Simulation summary

[MS0] Ca2Cu2SiGe (P-6m2), with the lattice vectors of Ca2Zn2SiGe: DOS near E_F (about ±0.2 eV) = 0.798 states/eV per atom
[optB88-vdW] VMoS4 (Amm2), with the lattice vectors of WMoS4: DOS near E_F (about ±0.2 eV) = 0.544 states/eV per atom
[DFT-PBEsol] TiV3 (Fm-3m): DOS near E_F (about ±0.2 eV) = 1.928 states/eV per atom, average electron speed at the Fermi level = 3.325 10⁵ m/s, ħω_p (directional average) = 7.218 eV, directionally averaged resistivity–mean free path product = 3.667 10⁻¹⁶ Ω m²
[HSE12s+SOC] CaYRh2 (Fm-3m), with the lattice vectors of CaYPt2: DOS near E_F (about ±0.2 eV) = 0.310 states/eV per atom, average electron speed at the Fermi level = 8.644 10⁵ m/s
[DFT (r2SCAN)] Sr2CoAuP2 (P-6m2): DOS near E_F (about ±0.2 eV) = 0.545 states/eV per atom
[PBEsol+D3(BJ)] Si7C (P-4m2): DOS near E_F (about ±0.2 eV) = 0.050 states/eV per atom
[hybrid DFT (HSE06)] LaRu2GeP (I4mm), under biaxial strain of -1% in the (001) plane: DOS near E_F (about ±0.2 eV) = 0.345 states/eV per atom, elastic strain energy = 3.845 meV atom⁻¹, average in-plane stress (σ_xx + σ_yy)/2 (tensile > 0) = -3.387 GPa
[AM05] Ta2W3C5 (Amm2): DOS near E_F (about ±0.2 eV) = 0.524 states/eV per atom